Simulation summary

Within the study of a defect (r²SCAN, against HSE06's band edges, with one trapped carrier's self-interaction removed), Ca on Tm's site in Tm2S3 (P21/m) is found to have an impurity formation energy for a Fermi level at the center of the band gap of 0.29 eV.